Simulation summary

Crystal, Symmetry, System, Method, Result
WTi2SnS8 (tungsten titanium tin sulfide), C2/m, [001] axis strained uniaxially by +2%, GFN1-xTB (tight binding), density of states within about 0.4 eV of the Fermi energy 0.582 states/eV per atom; E(ε) − E(0) 1.419 meV atom⁻¹; tension-positive uniaxial stress 1.445 GPa
Cu2AsBr, P3m1, -, rSCAN, density of states within about 0.4 eV of the Fermi energy 0.394 states/eV per atom
Nb2WMoS8, Pmm2, -2% biaxial strain in the (010) plane, r2SCAN+D3(BJ), density of states within about 0.4 eV of the Fermi energy 0.414 states/eV per atom; E(ε) − E(0) 13.12 meV atom⁻¹; half-trace of the in-plane stress tensor (compression negative) -5.760 GPa
Ni5Cu3In4 intermetallic, P3m1, [0001] axis strained uniaxially by +2%, DFT (r2SCAN), density of states within about 0.4 eV of the Fermi energy 0.524 states/eV per atom
B13Si2, R-3m, -, RPBE, density of states within about 0.4 eV of the Fermi energy 0.138 states/eV per atom
PtNi3Si4, Pmc21, "+2% uniaxial strain along [100], other dimensions held", DFT (PBE), density of states within about 0.4 eV of the Fermi energy 0.278 states/eV per atom; tension-positive uniaxial stress 4.128 GPa
ordered Ta0.5Nb0.5N, P-6, -, r2SCAN+rVV10+SOC, density of states within about 0.4 eV of the Fermi energy 0.102 states/eV per atom
Hf5N5O2, C2/m, -, DFT (PBE), density of states within about 0.4 eV of the Fermi energy 0.110 states/eV per atom
TiMo3Co8 intermetallic, P-4m2, -, DFT (PBEsol), density of states within about 0.4 eV of the Fermi energy 1.587 states/eV per atom; spin polarisation near the Fermi level -12.53 %; highest spin moment of any atom 0.568 μB
ZnNi2O4 (zinc nickel oxide), Fd-3m, -, AM05, density of states within about 0.4 eV of the Fermi energy 0.573 states/eV per atom; spin polarisation near the Fermi level 72.35 %; highest spin moment of any atom 0.731 μB
Ti5SnN6 (titanium tin nitride), C2/m, (001) in-plane biaxial strain of +3%, DFT (r2SCAN), density of states within about 0.4 eV of the Fermi energy 0.516 states/eV per atom
Fe3Co2Ni7, P-4m2, -, DFT (PBEsol), density of states within about 0.4 eV of the Fermi energy 0.811 states/eV per atom; spin polarisation near the Fermi level -51.17 %; highest spin moment of any atom 2.759 μB